Calculated properties

[r²SCAN] Cd3O2Cl2 in P21/c: Pugh ratio (K/G) = 3.31, longitudinal speed of sound = 4.31 km/s, shear-wave speed c_s = 2.00 km/s, average speed of sound = 2.25 km/s, Debye temperature (Θ_D) = 254 K, minimum lattice thermal conductivity = 0.66 W/mK
[r²SCAN] Mg3Ni2Si4 in C2/m (remark: metallic, and in good metals electrons carry most of the heat): Pugh ratio (K/G) = 2.78, longitudinal speed of sound = 6.32 km/s, shear-wave speed c_s = 3.12 km/s, average speed of sound = 3.50 km/s, Debye temperature (Θ_D) = 419 K, minimum lattice thermal conductivity = 1.1 W/mK
[r²SCAN+U] Ba2FePtO6 in R-3m: Pugh ratio (K/G) = 2.60, longitudinal speed of sound = 5.07 km/s, shear-wave speed c_s = 2.55 km/s, average speed of sound = 2.86 km/s, Debye temperature (Θ_D) = 356 K, minimum lattice thermal conductivity = 0.99 W/mK
[r²SCAN] Cu3Zn2 in C2/m, monoclinic (remark: metallic, and in good metals electrons carry most of the heat): Pugh ratio (K/G) = 3.22, longitudinal speed of sound = 4.75 km/s, shear-wave speed c_s = 2.22 km/s, average speed of sound = 2.50 km/s, Debye temperature (Θ_D) = 323 K, minimum lattice thermal conductivity = 0.96 W/mK
[r²SCAN] Al2Ni6Tb3 in Im-3m, cubic (remark: metallic, and in good metals electrons carry most of the heat): Pugh ratio (K/G) = 2.00, longitudinal speed of sound = 4.63 km/s, shear-wave speed c_s = 2.54 km/s, average speed of sound = 2.83 km/s, Debye temperature (Θ_D) = 335 K, minimum lattice thermal conductivity = 0.85 W/mK
[r²SCAN] Mg4PtRhSn2 in P-6m2, hexagonal (remark: metallic, and in good metals electrons carry most of the heat): Pugh ratio (K/G) = 1.99, longitudinal speed of sound = 4.77 km/s, shear-wave speed c_s = 2.61 km/s, average speed of sound = 2.91 km/s, Debye temperature (Θ_D) = 323 K, minimum lattice thermal conductivity = 0.77 W/mK
[r²SCAN] AsSc4Se2Si in P2/m, monoclinic (remark: metallic, and in good metals electrons carry most of the heat): Pugh ratio (K/G) = 1.48, longitudinal speed of sound = 6.02 km/s, shear-wave speed c_s = 3.59 km/s, average speed of sound = 3.97 km/s, Debye temperature (Θ_D) = 432 K, minimum lattice thermal conductivity = 0.98 W/mK
[r²SCAN] Ca2Ni2Ag in Immm (remark: metallic, and in good metals electrons carry most of the heat): Pugh ratio (K/G) = 2.53, longitudinal speed of sound = 4.46 km/s, shear-wave speed c_s = 2.27 km/s, average speed of sound = 2.54 km/s, Debye temperature (Θ_D) = 281 K, minimum lattice thermal conductivity = 0.69 W/mK
[r²SCAN] CaF6Ge in Fm-3m, cubic: Pugh ratio (K/G) = 2.44, longitudinal speed of sound = 5.99 km/s, shear-wave speed c_s = 3.08 km/s, average speed of sound = 3.45 km/s, Debye temperature (Θ_D) = 404 K, minimum lattice thermal conductivity = 1.0 W/mK
[r²SCAN] CrFe4Pt in F-43m, cubic (remark: metallic, and in good metals electrons carry most of the heat): Pugh ratio (K/G) = 1.68, longitudinal speed of sound = 5.37 km/s, shear-wave speed c_s = 3.09 km/s, average speed of sound = 3.43 km/s, Debye temperature (Θ_D) = 436 K, minimum lattice thermal conductivity = 1.2 W/mK
[r²SCAN+rVV10] AlCl6NaRb2 in Fm-3m, cubic: Pugh ratio (K/G) = 1.69, longitudinal speed of sound = 4.23 km/s, shear-wave speed c_s = 2.43 km/s, average speed of sound = 2.70 km/s, Debye temperature (Θ_D) = 274 K, minimum lattice thermal conductivity = 0.59 W/mK
[r²SCAN] SrGeTeO6 in P-31c: Pugh ratio (K/G) = 1.99, longitudinal speed of sound = 5.97 km/s, shear-wave speed c_s = 3.27 km/s, average speed of sound = 3.65 km/s, Debye temperature (Θ_D) = 456 K, minimum lattice thermal conductivity = 1.2 W/mK
[r²SCAN] Ba2Ge2Sn in Cmmm, orthorhombic (remark: metallic, and in good metals electrons carry most of the heat): Pugh ratio (K/G) = 1.49, longitudinal speed of sound = 3.59 km/s, shear-wave speed c_s = 2.13 km/s, average speed of sound = 2.36 km/s, Debye temperature (Θ_D) = 223 K, minimum lattice thermal conductivity = 0.44 W/mK
[r²SCAN] B3LaO10Sr4 in Cm, monoclinic: Pugh ratio (K/G) = 2.81, longitudinal speed of sound = 5.60 km/s, shear-wave speed c_s = 2.75 km/s, average speed of sound = 3.09 km/s, Debye temperature (Θ_D) = 376 K, minimum lattice thermal conductivity = 1.0 W/mK
[r²SCAN] Mo2NiP4Ti in P-3m1, trigonal (remark: metallic, and in good metals electrons carry most of the heat): Pugh ratio (K/G) = 1.67, longitudinal speed of sound = 7.41 km/s, shear-wave speed c_s = 4.28 km/s, average speed of sound = 4.75 km/s, Debye temperature (Θ_D) = 585 K, minimum lattice thermal conductivity = 1.5 W/mK
[r²SCAN] Ga2Sr3Zn4 in C2/m, monoclinic (remark: metallic, and in good metals electrons carry most of the heat): Pugh ratio (K/G) = 1.82, longitudinal speed of sound = 3.74 km/s, shear-wave speed c_s = 2.11 km/s, average speed of sound = 2.34 km/s, Debye temperature (Θ_D) = 239 K, minimum lattice thermal conductivity = 0.52 W/mK
[r²SCAN] ordered Hf0.5Zr0.5Pt3 in P63/mmc, hexagonal (remark: metallic, and in good metals electrons carry most of the heat): Pugh ratio (K/G) = 2.22, longitudinal speed of sound = 4.62 km/s, shear-wave speed c_s = 2.45 km/s, average speed of sound = 2.74 km/s, Debye temperature (Θ_D) = 322 K, minimum lattice thermal conductivity = 0.83 W/mK
[r²SCAN] PdSb5Ti10 in I422, tetragonal (remark: metallic, and in good metals electrons carry most of the heat): Pugh ratio (K/G) = 1.95, longitudinal speed of sound = 5.68 km/s, shear-wave speed c_s = 3.13 km/s, average speed of sound = 3.49 km/s, Debye temperature (Θ_D) = 396 K, minimum lattice thermal conductivity = 0.96 W/mK
[r²SCAN] Al4Ga3Zn4 in Amm2, orthorhombic (remark: metallic, and in good metals electrons carry most of the heat): Pugh ratio (K/G) = 4.36, longitudinal speed of sound = 4.33 km/s, shear-wave speed c_s = 1.81 km/s, average speed of sound = 2.05 km/s, Debye temperature (Θ_D) = 240 K, minimum lattice thermal conductivity = 0.68 W/mK
[r²SCAN] In3O7Ta in P-1, triclinic: Pugh ratio (K/G) = 2.73, longitudinal speed of sound = 5.66 km/s, shear-wave speed c_s = 2.81 km/s, average speed of sound = 3.15 km/s, Debye temperature (Θ_D) = 406 K, minimum lattice thermal conductivity = 1.2 W/mK
[r²SCAN+rVV10] NiTe2Y6 in P-62m, hexagonal (remark: metallic, and in good metals electrons carry most of the heat): Pugh ratio (K/G) = 1.68, longitudinal speed of sound = 4.39 km/s, shear-wave speed c_s = 2.53 km/s, average speed of sound = 2.81 km/s, Debye temperature (Θ_D) = 281 K, minimum lattice thermal conductivity = 0.59 W/mK
[r²SCAN] Gd3MgAlS7 in P63: Pugh ratio (K/G) = 1.62, longitudinal speed of sound = 4.83 km/s, shear-wave speed c_s = 2.81 km/s, average speed of sound = 3.11 km/s, Debye temperature (Θ_D) = 334 K, minimum lattice thermal conductivity = 0.76 W/mK
[r²SCAN] Al3CoCu2Hf2Zr in Amm2, orthorhombic (remark: metallic, and in good metals electrons carry most of the heat): Pugh ratio (K/G) = 1.90, longitudinal speed of sound = 5.45 km/s, shear-wave speed c_s = 3.03 km/s, average speed of sound = 3.38 km/s, Debye temperature (Θ_D) = 399 K, minimum lattice thermal conductivity = 1.0 W/mK
[r²SCAN] B2BaPd8Y in P6/mmm, hexagonal (remark: metallic, and in good metals electrons carry most of the heat): Pugh ratio (K/G) = 2.48, longitudinal speed of sound = 4.66 km/s, shear-wave speed c_s = 2.39 km/s, average speed of sound = 2.67 km/s, Debye temperature (Θ_D) = 312 K, minimum lattice thermal conductivity = 0.81 W/mK